{"compound": "Cu(0.1% Zr) with Σ5(310) grain boundaries and 130 nm grain size", "method": "PBE segregation energy in McLean's isotherm", "solute left in the grains [at%]": 0.012}